crystal, case, method, remark, ¹¹⁵In NQCC (C_Q) [MHz], EFG asymmetry parameter η
amorphous InGaZnO4 cooled from the melt at 3 K/ps, "In atom (bonded to 5 O at 2.04 to 2.21 Å), defect-free, quenched sample 1", r2SCAN, "such values missed their lab check, which had only other elements; a learned potential made the glass", -195, 0.76